r2SCAN+rVV10 predicts that the removal of one surface atom as NH3(g) on AlN(10-10), with one NH2 on each top Al and one H on each top N, after adsorbing 1.1 HF per nm² (0.93 nm² cell) (remark: not checked against measurements; an upper bound) has a removal energy (at the easiest site found, with any ligands taken from the surface) of 0.41 eV.
RPBE-D3//r2SCAN+rVV10 predicts that SiCl4 adsorbed on zinc-blende ZnS(110), with one H2S for each top Zn, a third of them split into SH and H (intact molecule, surface coverage 0.82 nm^-2) (remark: not checked against measurements) has an adsorption energy (negative if bound) of -0.35 eV.
TASK on r2SCAN geometries predicts that the P42/mnm phase of SnO2 containing 1.7×10²¹ chlorine atoms per cm³ in place of 3.12% of its oxygen atoms (periodic doping, neutral dopants in a C_2v configuration, cell held at the pristine r2SCAN size and shape, no spin-orbit interaction) (remark: the same calculation in HSE06 missed its lab check; another form is close in energy, and other methods may prefer it) has a calculated change in the band gap (undoped host with as many electrons in jellium) of -0.030 eV, a rise of the absorption edge (undoped host with as many electrons in jellium) of 1.717 eV, an optical effective mass (undoped host with as many electrons in jellium) of 0.456 m_e and a unscreened plasma energy (undoped host with as many electrons in jellium) of 2.28 eV.
r²SCAN predicts that an O atom (bonded to 1 In and 2 Ga; 3.51 Å from the defect) at an O vacancy holding one H (charge +1; as H on metal; the missing O was bonded to 1 In, 1 Ga and 1 Zn; nearest metals Ga at 1.7 Å, Zn at 1.9 Å, In at 2.9 Å, Zn at 3.5 Å and Ga at 3.5 Å) in non-crystalline In–Ga–Zn oxide with [In]:[Ga]:[Zn] = 1:2:1 (remark: not checked against measurements; a learned potential made the glass; includes a lasting rearrangement of the glass; without the cell's charged background, about 0.2 eV higher per unit of positive charge; with the core hole its sign may differ) has an initial-state O 1s binding-energy shift (relative to its element's mean in the defect-free film) of -0.03 eV and an initial-state O 1s binding-energy shift (relative to the same atom without the defect) of -0.10 eV.
rev-vdW-DF2 gives the Ru(10-10) slab with a single P-for-Ru substitution at 0.7 Å depth (P does not stay on-site when relaxed) a height of P above the clean surface's top atoms of 0.35 Å, a displacement of P from the lattice site of 1.04 Å, a distance from P to the nearest Ru of 2.46 Å, a Bader charge of P of -0.27 e and a largest displacement of a host atom of 0.11 Å.
RPBE//rev-vdW-DF2 gives the reaction Zn(iPr-amd)(C2H5)* → Zn(C2H5)* + iPr-amd* on Cu(111) (iPr-amd: N,N'-diisopropylacetamidinate) (remark: this method puts whole depositions too far uphill) a reaction energy (each species adsorbed separately) of -0.61 eV.
transition-state theory on rev-vdW-DF2//r2SCAN+rVV10 gives the etch step (*N)2(*NH)SiF + H2O(g) → (*N)(*NH)SiF(OH) + *NH (H2O breaking the Si-N back bond (to *N)) on β-Si3N4(0001) with a NH2 coverage of 6.0 nm⁻² and a NH coverage of 6.0 nm⁻² (1.50 nm² supercell) (remark: r2SCAN+rVV10 missed its lab check on barriers; a lower path may exist) a log10 of the rate of crossing the barrier in s⁻¹ (from the gas at 1 Torr, per free site, 25 °C) of -32.6, a log10 of the rate of crossing the barrier in s⁻¹ (from the gas at 1 Torr, per free site, 250 °C) of -17.9, a log10 of the rate of crossing the barrier in s⁻¹ (from the gas at 1 Torr, per free site, 600 °C) of -10.0, a log10 of the rate constant of crossing the barrier in s⁻¹ (from the adsorbed state, 25 °C) of -28.8, a log10 of the rate constant of crossing the barrier in s⁻¹ (from the adsorbed state, 250 °C) of -11.7 and a log10 of the rate constant of crossing the barrier in s⁻¹ (from the adsorbed state, 600 °C) of -2.6.
r2SCAN on r2SCAN+rVV10 geometries gives an unsupported 6-cation-layer HfO2 (010) slab cleaved from the monoclinic P21/c phase (adsorbate density 1 NH3/26 Å² on each face) (remark: not checked against measurements; sensitive to the arrangement of H) a magnitude of the difference between its faces' vacuum levels of 0.01 eV.